formula; case; theory; remark; 8 eV total electron ionisation (EI) cross-section [Å²]; 10 eV total electron ionisation (EI) cross-section [Å²]; 12 eV total electron ionisation (EI) cross-section [Å²]; 15 eV total electron ionisation (EI) cross-section [Å²]; 20 eV total electron ionisation (EI) cross-section [Å²]; 30 eV total electron ionisation (EI) cross-section [Å²]
gaseous RhCp(CO)2; name: dicarbonyl(cyclopentadienyl)rhodium; binary-encounter-Bethe (BEB) theory on Hartree-Fock orbitals with an ωB97M-V threshold; "not checked against measurements; Hartree-Fock's electronic state may differ from DFT's"; 0.0803; 0.537; 1.35; 2.98; 6.53; 12.8
gaseous AlMe(O2CH); name: (formato)(methyl)aluminium; binary-encounter-Bethe (BEB) theory on Hartree-Fock orbitals with an ωB97M-V threshold; not checked against measurements; 0.179; 0.616; 1.01; 1.82; 3.80; 6.86
gaseous ZrMeCl; name: chloro(methyl)zirconium; binary-encounter-Bethe (BEB) theory on Hartree-Fock orbitals with an ωB97M-V threshold; "not checked against measurements; its ionization threshold is unsure; Hartree-Fock's electronic state may differ from DFT's; a ground state's spin is unsure"; 0.277; 0.826; 1.52; 3.16; 5.99; 9.21
gaseous HfCp(OMe); name: (cyclopentadienyl)(methoxo)hafnium; binary-encounter-Bethe (BEB) theory on Hartree-Fock orbitals with an ωB97M-V threshold; "not checked against measurements; Hartree-Fock's electronic state may differ from DFT's; spin-contaminated"; 0.875; 2.07; 3.50; 5.65; 9.64; 15.3
gaseous HfCp2Cl; name: chlorobis(cyclopentadienyl)hafnium; binary-encounter-Bethe (BEB) theory on Hartree-Fock orbitals with an ωB97M-V threshold; "not checked against measurements; Hartree-Fock's electronic state may differ from DFT's"; 0.515; 1.31; 3.04; 6.16; 12.2; 20.8
gaseous TaI; name: tantalum monoiodide; binary-encounter-Bethe (BEB) theory on Hartree-Fock orbitals with an ωB97M-V threshold; "not checked against measurements; Hartree-Fock's electronic state may differ from DFT's; a ground state's spin is unsure"; 0.207; 0.938; 2.54; 5.01; 7.84; 10.6
gaseous Ni(CO)3(NH3); name: amminetricarbonylnickel; binary-encounter-Bethe (BEB) theory on Hartree-Fock orbitals with an ωB97M-V threshold; "not checked against measurements; its ionization threshold is unsure; Hartree-Fock's electronic state may differ from DFT's"; 0.0976; 0.429; 0.827; 1.49; 3.30; 7.51
gaseous Hf(NMe2)2(OiPr); name: bis(dimethylamido)(isopropoxo)hafnium; binary-encounter-Bethe (BEB) theory on Hartree-Fock orbitals with an ωB97M-V threshold; "not checked against measurements; Hartree-Fock's electronic state may differ from DFT's"; 0.775; 1.54; 2.61; 4.98; 11.0; 20.1
gaseous WCp(CO)2(NO); name: dicarbonyl(cyclopentadienyl)(nitrosyl)tungsten; binary-encounter-Bethe (BEB) theory on Hartree-Fock orbitals with an ωB97M-V threshold; "not checked against measurements; Hartree-Fock's electronic state may differ from DFT's"; 0.0673; 0.908; 2.19; 4.09; 7.87; 14.8
gaseous Hf(NMe2)3(OMe); name: tris(dimethylamido)(methoxo)hafnium; binary-encounter-Bethe (BEB) theory on Hartree-Fock orbitals with an ωB97M-V threshold; "not checked against measurements; Hartree-Fock's electronic state may differ from DFT's"; 0.0479; 0.708; 1.74; 4.30; 10.7; 20.7
gaseous CuCp(py); name: (cyclopentadienyl)(pyridine)copper; binary-encounter-Bethe (BEB) theory on Hartree-Fock orbitals with an ωB97M-V threshold; "not checked against measurements; its ionization threshold is unsure; Hartree-Fock's electronic state may differ from DFT's"; 0.759; 1.81; 2.97; 5.25; 9.71; 17.1
gaseous Zr(NH2); name: amidozirconium; binary-encounter-Bethe (BEB) theory on Hartree-Fock orbitals with an ωB97M-V threshold; "not checked against measurements; Hartree-Fock's electronic state may differ from DFT's; a ground state's spin is unsure"; 1.19; 2.48; 3.61; 4.99; 6.65; 8.28
gaseous Nb(OEt)4; name: tetraethoxoniobium; binary-encounter-Bethe (BEB) theory on Hartree-Fock orbitals with an ωB97M-V threshold; "not checked against measurements; Hartree-Fock's electronic state may differ from DFT's"; 0.259; 0.511; 0.840; 2.86; 8.92; 18.9
gaseous HfCpCl; name: chloro(cyclopentadienyl)hafnium; binary-encounter-Bethe (BEB) theory on Hartree-Fock orbitals with an ωB97M-V threshold; "not checked against measurements; Hartree-Fock's electronic state may differ from DFT's; a ground state's spin is unsure; spin-contaminated"; 0.487; 1.35; 2.60; 4.93; 8.93; 14.3
gaseous Ba(OH); name: hydroxobarium; binary-encounter-Bethe (BEB) theory on Hartree-Fock orbitals with an ωB97M-V threshold; "not checked against measurements; too low, as an outer core shell is left out"; 4.55; 5.74; 6.51; 7.38; 8.20; 8.62
gaseous InMe(OiPr); name: isopropoxo(methyl)indium; binary-encounter-Bethe (BEB) theory on Hartree-Fock orbitals with an ωB97M-V threshold; not checked against measurements; 0.104; 0.421; 0.964; 2.31; 5.81; 10.9